Relaxed structures from a DFT study of interstitial Si in Ga3AlP4 (P-43m)

They can include metastable forms and reference structures, such as a clean host or a free molecule. Learned potentials proposed many of the starting structures, and made any amorphous part.

A periodic cell (Al12Ga36P48Si, charge -2), relaxed in r2SCAN:
97
Lattice="5.4595 10.9189 5.4595 5.4595 5.4595 -10.9189 -5.4595 10.9189 -5.4595" pbc="T T T"
Si 1.015 18.257 -15.349
Ga -0.003 13.665 -13.651
Ga 2.727 10.919 -13.64
Ga 2.731 21.844 -13.631
P 4.104 12.222 -12.223
P 1.332 14.962 -12.193
P 4.105 17.724 -12.19
Ga 2.75 8.174 -10.907
Al 5.437 10.858 -10.866
Ga 2.737 13.602 -10.884
Al -0.018 16.427 -10.934
Al 5.466 16.356 -10.89
Ga 2.719 19.103 -10.879
Al 5.443 21.849 -10.91
P 1.366 12.257 -9.57
P -1.335 15.019 -9.618
P 4.024 9.57 -9.476
P 6.805 12.27 -9.536
P 4.085 15.003 -9.531
P 1.341 17.753 -9.533
P 4.086 20.483 -9.537
P 6.805 23.199 -9.539
Ga 0.019 13.662 -8.28
Ga 2.749 5.494 -8.19
Ga -0.003 8.227 -8.154
Ga -2.737 10.952 -8.188
Ga 5.435 13.626 -8.157
Ga 2.721 16.38 -8.177
Ga 5.462 19.111 -8.187
Ga 2.716 21.854 -8.183
Ga 5.447 8.288 -8.064
Ga 2.625 10.899 -8.138
P -1.377 12.411 -6.939
P 4.058 6.888 -6.791
P 4.052 12.266 -6.808
P 1.348 15.008 -6.844
P 6.81 15.021 -6.825
P 4.094 17.749 -6.822
P 1.345 20.489 -6.826
P 6.826 20.465 -6.818
P 4.088 23.209 -6.827
P 6.838 9.623 -6.73
P 1.187 9.678 -6.727
Ga -2.772 13.875 -5.654
Ga 2.647 8.29 -5.5
Ga 2.667 13.617 -5.45
Al -0.001 16.369 -5.461
Ga 2.724 19.119 -5.461
Al 5.449 21.829 -5.468
Ga -2.691 8.186 -5.387
Al 5.443 10.959 -5.412
Ga 8.204 13.678 -5.446
Al 5.447 16.377 -5.444
Al -0.428 11.04 -5.249
P -2.801 11.361 -4.447
P 1.458 6.78 -4.184
P 4.059 9.579 -4.089
P 1.275 12.263 -4.095
P 6.817 12.324 -4.078
P -1.388 15.039 -4.113
P 4.057 15 -4.106
P 9.576 15.054 -4.102
P 1.36 17.741 -4.121
P 6.804 17.761 -4.083
P 4.078 20.485 -4.098
P -1.143 9.196 -3.925
Ga 2.799 5.491 -2.845
Ga 5.431 8.208 -2.724
Ga 2.668 10.92 -2.73
Ga -0.073 13.621 -2.737
Ga 5.441 13.667 -2.721
Ga 2.71 16.377 -2.736
Ga 0.046 19.119 -2.72
Ga 0.193 7.93 -2.631
Ga -2.431 10.53 -2.45
P 1.324 4.275 -1.539
P 4.096 6.816 -1.371
P 4.059 12.291 -1.374
P 1.311 15.024 -1.383
P 6.824 15.027 -1.38
P 4.077 17.735 -1.381
P -1.36 17.766 -1.363
P 1.378 9.515 -1.326
P 1.394 20.465 -1.347
Ga 2.745 8.164 0.03
Al 5.428 10.929 -0.003
Ga 2.695 13.672 -0.023
Ga 8.175 13.65 -0.008
Al 5.455 16.384 -0.024
P 1.345 12.291 1.342
P 6.795 12.294 1.348
P 4.07 15.031 1.333
P 4.097 9.546 1.376
Ga 2.692 10.928 2.688
Ga 5.432 13.669 2.712
P 4.038 12.266 4.021
Al 5.456 10.974 5.405

A periodic cell (Al12Ga36P48Si, charge -2), relaxed in r2SCAN:
97
Lattice="5.4595 10.9189 5.4595 5.4595 5.4595 -10.9189 -5.4595 10.9189 -5.4595" pbc="T T T"
P 1.38 17.768 -14.931
Ga 0.031 13.658 -13.667
Ga 2.75 16.522 -13.402
P 1.342 15.021 -12.254
P 4.065 12.2 -12.226
P 4.103 17.927 -12.101
Ga 2.785 8.166 -10.914
Al 0.01 10.906 -10.899
Al 5.444 10.878 -10.877
Ga 2.721 13.642 -10.919
Ga -2.72 13.659 -10.908
Al -0.017 16.398 -10.92
Al 5.434 21.817 -10.93
Ga 2.709 19.23 -10.805
P 6.814 12.28 -9.556
P 4.093 15.021 -9.566
P -1.373 15.053 -9.565
P 6.801 23.14 -9.568
P 4.074 9.559 -9.506
P 1.36 12.287 -9.545
P 6.835 17.749 -9.541
P 1.346 17.768 -9.545
P 4.086 20.545 -9.475
Ga 2.769 5.457 -8.204
Ga 0.004 8.184 -8.173
Ga 5.454 8.208 -8.161
Ga 2.699 10.918 -8.156
Ga 8.16 10.891 -8.188
Ga -0.011 13.695 -8.221
Ga 5.455 13.651 -8.196
Ga 2.733 16.395 -8.203
Ga 5.468 19.12 -8.182
Ga 8.182 21.805 -8.189
Ga 2.731 21.895 -8.131
P -1.361 12.344 -6.892
P 1.383 15.026 -6.861
P 4.077 6.844 -6.808
P 1.325 9.563 -6.793
P 6.793 9.587 -6.784
P 4.092 12.299 -6.825
P 6.84 15.017 -6.837
P 4.104 17.751 -6.83
P 1.359 20.482 -6.82
P 6.838 20.454 -6.799
P 4.13 23.228 -6.795
Al -0.08 10.943 -5.471
Ga 2.759 13.692 -5.457
Ga 8.214 13.655 -5.469
Al -0.009 16.342 -5.499
Al 5.501 16.404 -5.474
Ga 2.729 19.106 -5.46
Ga 2.693 8.195 -5.439
Al -5.242 10.812 -5.44
Al 5.438 10.947 -5.438
Ga -2.727 13.625 -5.449
P -2.293 9.963 -5.135
P 1.371 12.343 -4.161
P 1.35 17.698 -4.157
P 1.357 6.785 -4.085
P 4.069 9.567 -4.089
P 6.834 12.303 -4.091
P -1.373 15.014 -4.101
P 4.145 15.036 -4.142
P 9.602 15.016 -4.119
P 6.85 17.752 -4.096
P 4.098 20.457 -4.088
Si -0.897 9.978 -3.443
Ga -0.146 19.037 -2.919
Ga 2.662 10.931 -2.755
Ga 2.731 16.326 -2.792
Ga 0.012 2.702 -2.711
Ga 2.721 5.443 -2.718
Ga 5.437 8.2 -2.722
Ga -0.004 13.642 -2.733
Ga 5.461 13.662 -2.738
Ga 2.711 21.789 -2.704
Ga 0.025 8.055 -2.621
P 1.175 20.329 -1.623
P 4.081 6.825 -1.363
P 4.07 12.297 -1.395
P 1.365 15.016 -1.381
P 6.847 15.013 -1.382
P 4.113 17.634 -1.441
P -1.392 17.719 -1.397
P 1.356 4.087 -1.344
P 1.386 9.529 -1.329
Ga 2.511 18.869 -0.305
Ga 2.713 8.194 -0.004
Al 0.004 10.93 -0.003
Al 5.448 10.945 -0.024
Ga 2.727 13.654 -0.003
Al 5.468 16.343 -0.002
P 4.031 9.601 1.292
P 6.829 12.28 1.353
P 4.106 14.994 1.376
Ga 2.767 10.946 2.759
P 4.188 12.23 4.158

A periodic cell (Al6Ga18P24Si), relaxed in r2SCAN with forces of up to 0.29 eV/Å left:
49
Lattice="-5.4595 -5.4595 5.4595 -5.4595 5.4595 5.4595 -5.4595 0 -10.9189" pbc="T T T"
Si -6.863 -1.303 -9.278
Ga -8.236 0.088 -7.993
P -9.509 4.073 -6.755
P -9.578 -1.347 -6.717
P -6.82 1.423 -6.692
Ga -8.193 -2.722 -5.395
Al -10.925 -0.023 -5.363
Al -5.47 -0.003 -5.406
Ga -8.173 2.751 -5.338
P -9.546 -4.061 -4.003
P -12.295 -1.357 -4.008
P -6.811 -1.382 -4.034
P -9.522 1.331 -4.027
Ga -2.755 0.058 -2.786
Ga -8.164 -0.015 -2.667
Ga -10.873 2.649 -2.659
Ga -5.475 2.752 -2.665
Ga -10.935 -2.716 -2.647
Ga -13.634 -0.013 -2.641
P -4.184 -1.356 -1.355
P -6.843 -4.099 -1.298
P -9.558 -1.347 -1.314
P -12.289 1.356 -1.28
P -6.821 1.379 -1.315
P -9.564 4.071 -1.294
P -2.106 -0.727 -0.349
Ga -8.198 -2.71 0.03
Al -16.256 0.052 0.001
Al -10.924 -0.006 0.071
Al -5.456 0.037 0.066
Ga -8.19 2.719 0.058
P -9.596 -4.04 1.376
P -6.831 -1.35 1.378
P -9.544 1.343 1.417
P -6.841 4.091 1.422
P -12.294 -1.331 1.458
P -4.11 1.393 1.462
Ga -10.954 2.662 2.745
Ga -5.444 -2.63 2.764
Ga -13.674 0.002 2.815
Ga -8.194 -0.042 2.768
Ga -5.481 2.759 2.817
P -6.829 -3.983 4.113
P -6.796 1.275 4.115
P -9.567 -1.356 4.163
Ga -8.206 -2.702 5.544
Al -10.947 -0.014 5.522
Ga -8.229 2.485 5.486
P -9.606 1.319 6.938

A periodic cell (Al6Ga18P24Si), relaxed in r2SCAN with forces of up to 0.21 eV/Å left:
49
Lattice="-5.4595 -5.4595 5.4595 -5.4595 5.4595 5.4595 -5.4595 0 -10.9189" pbc="T T T"
Ga -8.224 0.151 -7.982
P -9.48 -1.448 -6.84
P -9.526 4.028 -6.781
P -6.727 1.377 -6.735
Al -10.737 -5.311 -5.525
Ga -8.078 -2.783 -5.465
Al -10.863 -0.092 -5.469
Al -5.37 -0.062 -5.439
Ga -8.147 2.691 -5.397
P -9.428 -4.095 -4.058
P -12.233 -1.437 -4.098
P -6.722 -1.439 -4.104
P -9.462 1.243 -4.088
P -4.025 1.313 -4.094
Ga -10.863 -2.778 -2.735
Ga -13.606 -0.097 -2.727
Ga -8.087 -0.101 -2.73
Ga -2.667 -0.049 -2.725
Ga -5.405 2.662 -2.743
Ga -10.747 2.566 -2.615
P -3.999 -1.475 -1.361
P -9.486 -1.431 -1.37
P -6.742 1.295 -1.383
P -12.23 1.246 -1.34
P -9.459 4.025 -1.334
Ga -8.126 -2.821 -0.042
Al -10.863 -0.1 0.01
Al -5.354 -0.054 -0.027
Ga -8.122 2.624 0.005
P -1.976 -0.018 0.747
P -6.761 -1.424 1.251
P -9.504 1.277 1.343
P -12.23 -1.424 1.39
P -4.148 1.42 1.392
P -6.823 4.032 1.358
Ga -5.375 -2.729 2.592
Ga -8.138 -0.136 2.633
Ga -13.576 -0.066 2.741
Ga -10.831 2.661 2.72
Ga -5.501 2.735 2.767
P -6.723 -4.037 3.956
P -6.766 1.167 3.987
P -9.512 -1.421 4.055
P -12.212 1.295 4.072
Ga -8.221 2.363 5.342
Ga -8.139 -2.766 5.423
Al -10.917 -0.121 5.434
P -9.575 1.177 6.817
Si -6.784 3.514 6.771

A periodic cell (Al6Ga18P24Si, charge -1, atomic moments summing to 0.5 μB), relaxed in r2SCAN with forces of up to 0.13 eV/Å left:
49
Lattice="-5.4595 -5.4595 5.4595 -5.4595 5.4595 5.4595 -5.4595 0 -10.9189" pbc="T T T"
Ga -8.133 -0.02 -8.184
P -9.514 -1.365 -6.843
P -6.822 1.387 -6.811
Ga -8.148 -2.711 -5.512
Al -10.89 -0.036 -5.457
Ga -8.209 2.733 -5.473
Al -5.416 0.059 -5.437
P -9.536 -4.031 -4.175
P -6.782 -1.384 -4.154
P -12.26 -1.368 -4.066
P -9.521 1.32 -4.112
P -12.24 4.079 -4.118
Ga -8.163 -0.075 -2.775
Ga -10.889 2.683 -2.782
Ga -10.904 -2.748 -2.731
Ga -13.624 -0.015 -2.708
Ga -2.704 0.064 -2.664
P -9.656 4.367 -1.682
P -6.778 -4.047 -1.402
P -9.517 -1.402 -1.381
P -4.043 -1.398 -1.37
P -6.748 1.226 -1.434
P -12.225 1.35 -1.36
Ga -8.162 -2.752 0.019
Al -10.903 -0.085 -0.013
Al -5.4 -0.071 -0.005
Al -16.343 -0.001 -0.018
P -8.878 4.025 0.277
Ga -7.818 2.015 0.45
Si -6.818 4.203 1.34
P -9.559 -4.019 1.428
P -12.289 -1.389 1.353
P -6.782 -1.405 1.379
P -4.071 1.295 1.396
P -9.601 1.046 1.551
Ga -13.558 0.136 2.591
Ga -5.421 -2.755 2.744
Ga -10.841 2.737 2.669
Ga -5.513 2.672 2.675
Ga -10.919 -2.683 2.781
Ga -8.151 -0.193 2.871
P -6.804 1.3 4.113
P -4.099 4.075 4.083
P -6.802 -4.05 4.157
P -9.545 -1.446 4.22
Al -10.856 0.071 5.426
Ga -8.141 2.71 5.447
Ga -8.174 -2.774 5.562
P -9.492 1.38 6.838

A periodic cell (Al12Ga36P48Si, charge -1, atomic moments summing to 0.5 μB), relaxed in r2SCAN:
97
Lattice="5.4595 10.9189 5.4595 5.4595 5.4595 -10.9189 -5.4595 10.9189 -5.4595" pbc="T T T"
P 1.342 17.74 -15.006
Ga -0.009 13.685 -13.661
P 4.093 12.289 -12.278
P 1.368 15.022 -12.288
P 4.087 17.729 -12.27
Al 0.032 10.978 -10.983
Ga 2.719 8.185 -10.906
Al 5.45 10.936 -10.892
Ga 2.734 13.653 -10.919
Al -0.008 16.373 -10.929
Ga 2.725 19.106 -10.917
Al 5.461 21.844 -10.902
P 1.37 12.305 -9.562
P 4.111 14.997 -9.572
P 1.367 17.719 -9.57
P 4.1 20.473 -9.562
P 4.08 9.562 -9.544
P 6.829 12.291 -9.545
P -1.361 15.028 -9.541
P 6.805 17.728 -9.509
P 6.815 23.221 -9.546
Ga 2.78 21.973 -8.332
Ga 2.724 5.47 -8.187
Ga 5.451 8.195 -8.182
Ga 2.704 10.917 -8.18
Ga 8.195 10.943 -8.158
Ga -0.006 13.644 -8.181
Ga 5.461 13.64 -8.182
Ga 2.722 16.33 -8.222
Ga 8.196 16.372 -8.18
Ga 0.002 19.076 -8.223
Ga 5.453 19.129 -8.162
Ga -2.725 11.008 -8.129
P 1.223 20.761 -7.139
P 4.145 17.623 -6.889
P 4.086 23.258 -6.851
P 4.086 6.839 -6.814
P 1.336 9.555 -6.825
P 6.822 9.559 -6.819
P -1.36 12.342 -6.752
P 4.085 12.278 -6.823
P 1.371 14.998 -6.823
P 6.842 15.003 -6.839
P 9.552 17.761 -6.819
P 6.842 20.486 -6.831
Ga 2.713 8.215 -5.461
Al 5.454 10.922 -5.461
Ga 8.212 13.68 -5.493
Al 5.494 16.336 -5.453
Ga 2.715 2.753 -5.439
Al 0.007 5.459 -5.431
Al 0.007 10.928 -5.446
Ga 2.739 13.643 -5.441
Ga -2.749 13.666 -5.409
Al -0.017 16.309 -5.44
P 1.995 20.406 -5.183
Ga 3.076 18.418 -5.012
P 6.809 12.36 -4.17
P 1.377 6.835 -4.078
P -1.368 9.557 -4.097
P 4.087 9.562 -4.091
P 1.372 12.286 -4.075
P -1.393 15.005 -4.051
P 4.099 15.005 -4.07
P 9.545 15.043 -4.103
P 6.816 17.735 -4.092
Si 4.074 20.595 -4.122
P 1.302 17.452 -3.901
Ga 0.046 19.114 -2.758
Ga 5.373 19.082 -2.775
Ga -0.01 2.802 -2.684
Ga -2.733 5.473 -2.733
Ga 2.749 5.479 -2.702
Ga -0.003 8.194 -2.726
Ga -2.732 10.921 -2.732
Ga 2.749 10.937 -2.699
Ga -0.008 13.632 -2.707
Ga 5.459 13.641 -2.709
Ga 2.736 16.218 -2.567
P 1.371 9.554 -1.362
P 6.818 15.031 -1.361
P -1.339 17.76 -1.358
P 1.368 20.494 -1.361
P 1.373 4.139 -1.319
P 4.131 6.832 -1.329
P 4.082 12.313 -1.317
P 1.326 14.928 -1.255
P 4.089 17.707 -1.331
Ga 2.737 8.2 0.014
Al 0.012 10.918 0.008
Ga 2.724 19.108 -0.005
Al 5.484 10.973 0.057
Ga 2.718 13.616 0.073
P 4.096 9.562 1.365
P 6.798 12.391 1.429
P 4.082 15.034 1.381
Al 5.451 10.921 5.451

A periodic cell (Al6Ga18P24Si, charge -2), relaxed in r2SCAN with forces of up to 0.33 eV/Å left:
49
Lattice="-5.4595 -5.4595 5.4595 -5.4595 5.4595 5.4595 -5.4595 0 -10.9189" pbc="T T T"
Ga -8.079 -0.026 -8.169
P -9.502 -1.37 -6.852
P -6.766 1.372 -6.75
P -9.491 4.073 -6.704
Ga -8.13 -2.693 -5.508
Al -10.885 -0.083 -5.441
Al -5.291 -0.022 -5.437
Ga -8.134 2.717 -5.402
Al -10.881 5.453 -5.397
P -6.721 -1.391 -4.151
P -9.491 -4.003 -4.148
P -9.481 1.251 -4.115
P -12.254 -1.396 -4.038
Ga -11.012 2.502 -2.89
Ga -10.873 -2.751 -2.692
Ga -13.666 -0.052 -2.698
Ga -8.094 -0.079 -2.737
Ga -2.668 -0.02 -2.713
Ga -5.423 2.742 -2.612
P -10.205 4.457 -2.117
P -6.781 -4.043 -1.38
P -4.072 -1.369 -1.366
P -9.5 -1.379 -1.34
P -12.272 1.28 -1.343
P -6.752 1.251 -1.337
P -8.678 4.383 -0.489
Al -10.907 -0.078 0.042
Ga -8.158 -2.753 0.051
Al -5.387 -0.056 0.056
Ga -7.975 2.391 0.296
P -12.258 -1.409 1.448
P -6.78 -1.398 1.408
P -4.026 1.32 1.438
P -9.54 -4.034 1.475
P -9.572 1.213 1.469
Si -6.718 3.99 1.513
Ga -13.618 0.034 2.696
Ga -10.868 2.743 2.736
Ga -5.423 -2.773 2.767
Ga -8.155 -0.093 2.812
Ga -5.361 2.68 2.862
P -6.796 -4.096 4.162
P -9.527 -1.379 4.201
P -6.787 1.292 4.157
Ga -8.229 2.674 5.419
Ga -8.167 -2.759 5.529
Al -10.971 -0.024 5.489
P -6.864 4.012 6.746
P -9.551 1.332 6.84

A periodic cell (Al6Ga18P24Si), relaxed in r2SCAN with forces of up to 0.16 eV/Å left:
49
Lattice="-5.4595 -5.4595 5.4595 -5.4595 5.4595 5.4595 -5.4595 0 -10.9189" pbc="T T T"
Ga -8.134 -0.023 -8.176
P -9.506 -1.362 -6.829
P -6.84 1.415 -6.832
Ga -8.146 -2.716 -5.5
Al -5.461 0.11 -5.455
Ga -8.248 2.728 -5.495
Al -10.882 -0.036 -5.444
P -9.53 -4.043 -4.166
P -6.768 -1.375 -4.157
P -12.265 -1.361 -4.069
P -9.521 1.327 -4.088
P -12.223 4.083 -4.093
Ga -8.16 -0.088 -2.776
Ga -10.903 -2.742 -2.748
Ga -13.63 -0.013 -2.715
Ga -10.876 2.69 -2.738
Ga -2.67 0.099 -2.634
P -9.609 4.37 -1.594
P -6.759 -4.021 -1.414
P -9.52 -1.405 -1.382
P -4.001 -1.399 -1.376
P -6.698 1.196 -1.433
P -12.231 1.342 -1.345
Ga -8.157 -2.744 0.011
Al -10.927 -0.114 -0.01
Al -5.358 -0.113 0.004
Al -16.35 0.001 -0.015
Ga -8.051 1.953 0.225
P -8.879 4.009 0.398
Si -6.817 4.262 1.316
P -9.548 -4.027 1.415
P -12.327 -1.4 1.354
P -6.764 -1.416 1.377
P -4.066 1.287 1.392
P -9.613 0.994 1.585
Ga -13.548 0.148 2.616
Ga -5.547 2.637 2.64
Ga -10.813 2.761 2.653
Ga -5.402 -2.75 2.756
Ga -10.918 -2.673 2.752
Ga -8.107 -0.217 2.885
P -4.155 4.066 4.032
P -6.795 1.296 4.122
P -6.787 -4.024 4.179
P -9.544 -1.444 4.207
Al -10.829 0.103 5.401
Ga -8.116 2.713 5.464
Ga -8.179 -2.765 5.566
P -9.481 1.392 6.84

A periodic cell (Al12Ga36P48Si, charge +2), relaxed in r2SCAN:
97
Lattice="5.4595 10.9189 5.4595 5.4595 5.4595 -10.9189 -5.4595 10.9189 -5.4595" pbc="T T T"
P 1.359 17.749 -15.012
Ga 2.739 10.901 -13.637
Ga -0.006 13.651 -13.646
Ga 2.728 16.384 -13.488
P 4.08 12.289 -12.278
P 4.09 23.208 -12.265
P 1.344 14.992 -12.245
P 4.114 17.776 -12.246
Ga 2.716 8.203 -10.909
Al 0.011 10.929 -10.938
Al 5.454 10.939 -10.908
Ga 2.741 13.644 -10.893
Al -0.001 16.392 -10.898
Al 5.468 16.376 -10.901
Ga 2.718 19.126 -10.895
Al 5.447 21.817 -10.923
P 4.088 9.57 -9.562
P 1.369 12.274 -9.556
P -1.383 15.033 -9.564
P 4.097 15.019 -9.551
P 6.823 17.751 -9.553
P 1.362 17.752 -9.549
P 4.09 20.48 -9.545
P 6.8 23.168 -9.53
Ga 0.056 13.719 -8.251
Ga 2.715 5.476 -8.181
Ga 0.006 8.191 -8.193
Ga 2.745 10.935 -8.188
Ga 8.176 10.948 -8.177
Ga 5.459 13.654 -8.187
Ga 2.737 16.39 -8.195
Ga 8.174 16.376 -8.193
Ga 5.459 19.111 -8.19
Ga 2.725 21.847 -8.192
Ga 5.405 8.259 -8.123
P 4.098 6.815 -6.814
P 1.394 9.542 -6.842
P 6.831 9.575 -6.813
P -1.358 12.289 -6.824
P 4.1 12.291 -6.824
P 1.372 15.03 -6.824
P 6.82 15.019 -6.826
P 4.101 17.745 -6.831
P 9.528 17.769 -6.839
P 1.364 20.481 -6.832
P 6.824 20.476 -6.827
P 4.096 23.207 -6.827
Ga 2.739 2.749 -5.484
Al 0.009 5.444 -5.454
Ga 2.749 8.191 -5.451
Si -2.732 10.925 -5.463
Al 0.127 10.92 -5.458
Al 5.454 10.929 -5.451
Ga 8.168 13.65 -5.459
Ga 2.745 13.662 -5.471
Ga -2.727 13.812 -5.456
Al 0.009 16.398 -5.473
Al 5.459 16.382 -5.464
Al 10.793 16.383 -5.458
Ga 2.727 19.105 -5.49
P 1.364 6.835 -4.112
P -1.366 9.549 -4.096
P 4.095 9.56 -4.092
P 1.391 12.309 -4.083
P 6.817 12.289 -4.094
P 4.1 15.017 -4.103
P 9.525 15.006 -4.075
P -1.342 15.061 -4.066
P 1.381 17.746 -4.109
P 6.819 17.75 -4.099
P 4.117 20.455 -4.133
Ga 2.732 21.845 -2.89
Ga -0.054 19.044 -2.789
Ga 2.736 5.487 -2.736
Ga 0.052 8.136 -2.672
Ga 5.459 8.196 -2.73
Ga 2.744 10.92 -2.723
Ga 0.006 13.654 -2.727
Ga 5.459 13.652 -2.733
Ga 2.723 16.356 -2.747
P 1.341 4.136 -1.391
P 4.095 6.836 -1.366
P 1.369 9.571 -1.362
P 4.097 12.291 -1.367
P 1.366 15.014 -1.365
P 6.822 15.022 -1.372
P 4.116 17.708 -1.393
P 1.362 20.472 -1.367
Ga 2.73 8.189 0
Al 5.453 10.915 -0.019
Ga 2.729 13.643 -0.001
Ga 2.727 18.946 -0.003
P 6.803 12.319 1.325
P 1.362 6.838 1.363
P 4.09 9.571 1.361
P 4.092 15.015 1.36
Ga 5.453 13.655 2.726

A periodic cell (Al12Ga36P48Si, charge +4), relaxed in r2SCAN:
97
Lattice="5.4595 10.9189 5.4595 5.4595 5.4595 -10.9189 -5.4595 10.9189 -5.4595" pbc="T T T"
Ga 0.107 13.546 -13.536
P 4.097 12.298 -12.279
P 1.368 15.033 -12.268
P 4.084 17.745 -12.291
Ga 2.734 8.352 -10.874
Al 0.004 10.929 -10.896
Ga 2.732 13.642 -10.909
Ga -2.713 13.659 -10.904
Al 0.003 16.373 -10.882
Ga 2.727 19.094 -10.919
Al 5.456 21.803 -10.914
P 4.074 15.049 -9.558
P 1.357 17.755 -9.553
P 4.084 20.468 -9.558
P 4.124 9.596 -9.513
P 1.362 12.296 -9.55
P -1.369 15.014 -9.543
Ga 5.342 13.562 -8.285
Ga 5.456 8.187 -8.183
Ga 2.713 10.948 -8.174
Ga -2.718 10.971 -8.175
Ga 0.004 13.659 -8.185
Ga 2.689 16.383 -8.184
Ga 5.444 19.113 -8.193
Ga 2.73 21.814 -8.188
Ga -0.11 8.292 -8.087
Ga 2.733 5.514 -8.03
P 4.126 6.861 -6.779
P 6.832 9.539 -6.834
P 1.381 9.558 -6.816
P -1.344 12.286 -6.819
P 4.084 12.287 -6.794
P 1.35 15.025 -6.814
P 6.797 15.017 -6.828
P 4.055 17.776 -6.844
P 1.351 20.478 -6.835
P 6.813 20.486 -6.845
P 4.076 23.191 -6.819
Al 5.461 10.896 -5.472
Ga 8.192 13.493 -5.501
Ga -2.709 13.646 -5.491
Ga 2.692 13.649 -5.457
Al -0.021 16.379 -5.452
Al 5.282 16.381 -5.46
Al 8.122 16.384 -5.459
Ga 2.689 19.119 -5.458
Al 0.009 5.476 -5.449
Ga -2.715 8.199 -5.406
Ga 2.726 8.207 -5.42
Si -5.341 10.92 -5.448
Al 0.006 10.921 -5.449
P 1.365 6.827 -4.091
P -1.346 9.554 -4.086
P 4.099 9.569 -4.087
P -4.102 12.255 -4.118
P 1.359 12.282 -4.092
P 6.817 12.275 -4.081
P -1.38 14.998 -4.099
P 4.051 14.998 -4.067
P 9.624 15.071 -4.148
P 1.348 17.759 -4.084
P 6.793 17.753 -4.095
P 4.056 20.489 -4.101
Ga 0.102 2.842 -2.83
Ga -2.713 5.481 -2.718
Ga 2.739 5.473 -2.734
Ga 0.013 8.187 -2.722
Ga 5.448 8.186 -2.731
Ga -2.703 10.884 -2.721
Ga 2.728 10.924 -2.736
Ga -0.009 13.638 -2.738
Ga 5.446 13.646 -2.732
Ga 2.693 16.386 -2.72
Ga -0.015 19.112 -2.726
P 4.092 6.824 -1.363
P 1.367 9.562 -1.374
P 4.092 12.288 -1.371
P 1.349 15.007 -1.372
P 6.816 14.997 -1.364
P -1.341 17.703 -1.397
P 1.369 4.111 -1.348
P 4.064 17.738 -1.348
P 1.353 20.506 -1.331
Al 0.002 5.486 -0.003
Ga 2.716 8.183 -0.034
Al -0.004 10.911 -0.024
Al 5.457 10.927 -0.029
Ga 2.73 13.652 -0.029
P 4.117 9.528 1.327
P 1.349 12.312 1.349
P 1.378 6.834 1.364
P 6.821 12.275 1.351
P 4.069 15.024 1.352
P 1.36 17.73 1.35
Ga 2.725 10.885 2.569
Ga 2.716 5.43 2.711
P 4.162 12.226 4.158

A periodic cell (Al12Ga36P48Si, charge -2), relaxed in r2SCAN with forces of up to 0.11 eV/Å left:
97
Lattice="5.4595 10.9189 5.4595 5.4595 5.4595 -10.9189 -5.4595 10.9189 -5.4595" pbc="T T T"
P 1.361 17.749 -15.011
Ga 0.018 13.691 -13.656
Ga 2.732 21.843 -13.62
P 1.4 15.023 -12.303
P 4.106 17.745 -12.269
Al 5.453 10.939 -10.886
Ga 2.736 13.644 -10.915
Al 0 16.336 -10.946
Ga 2.724 19.102 -10.904
Al 5.433 21.842 -10.887
P 1.356 12.294 -9.577
P -1.369 15.008 -9.555
P 4.117 14.999 -9.568
P 1.381 17.661 -9.593
P 6.818 17.757 -9.553
P 6.82 23.211 -9.55
P 4.088 9.556 -9.543
P 4.08 20.454 -9.525
Ga 5.454 8.186 -8.176
Ga 2.72 10.935 -8.189
Ga -0.009 13.631 -8.186
Ga 5.475 13.652 -8.177
Ga 2.745 16.329 -8.189
Ga 5.454 19.099 -8.15
Ga 8.181 21.84 -8.187
Ga 2.734 21.891 -8.235
Ga 0.052 8.188 -8.099
P 6.856 15.055 -6.873
P 4.125 23.271 -6.863
P 4.09 6.808 -6.824
P 1.393 9.59 -6.784
P 6.818 9.552 -6.806
P -1.377 12.294 -6.799
P 4.112 12.279 -6.815
P 1.37 14.986 -6.82
P 4.118 17.658 -6.838
P 9.549 17.753 -6.816
P 6.827 20.485 -6.824
P 2.167 20.813 -5.997
Ga 2.686 8.172 -5.494
Ga 8.199 13.714 -5.505
Al 5.499 16.362 -5.452
Al 5.418 21.829 -5.475
Al 0.006 10.936 -5.445
Al 5.463 10.909 -5.417
Ga 2.75 13.642 -5.442
Ga -2.729 13.652 -5.446
Al -0.009 16.323 -5.448
Ga 8.169 19.103 -5.446
Ga 2.717 24.548 -5.444
Ga 2.932 18.845 -5.212
P 4.003 9.506 -4.177
P 6.846 12.378 -4.168
P 1.357 6.809 -4.091
P -1.365 9.555 -4.098
P 1.381 12.288 -4.071
P -1.381 15.002 -4.064
P 4.103 15.022 -4.081
P 9.571 15.037 -4.111
P 6.835 17.733 -4.061
P 1.325 17.636 -4.047
Si 4.192 20.419 -3.982
Ga 5.314 8.001 -2.894
Ga 2.741 21.823 -2.752
Ga -0.009 2.776 -2.684
Ga 2.707 5.425 -2.72
Ga 0.004 8.189 -2.731
Ga -2.711 10.935 -2.731
Ga 2.775 10.916 -2.709
Ga 0.011 13.649 -2.711
Ga 5.46 13.641 -2.721
Ga 2.728 16.348 -2.678
Ga 8.196 16.355 -2.735
Ga 0.02 19.105 -2.735
P 6.132 9.944 -2.132
P -1.36 6.826 -1.363
P 4.072 6.759 -1.35
P 1.378 9.55 -1.367
P 6.824 15.014 -1.356
P -1.357 17.755 -1.356
P 1.356 20.481 -1.358
P 1.347 4.119 -1.315
P 4.091 12.318 -1.311
P 1.333 15.025 -1.324
P 4.11 17.713 -1.324
Al 0.001 0.005 -0.008
Ga 2.754 8.192 -0.003
Al 0.022 10.915 0.004
Al 5.556 10.92 -0.003
Ga 2.714 13.672 0.006
Al 5.45 16.347 0.026
Ga 2.726 19.102 -0.01
P 4.144 9.553 1.329
P 1.38 6.834 1.377
P 6.785 12.357 1.439
P 4.078 15.021 1.39
Ga 2.768 10.936 2.681
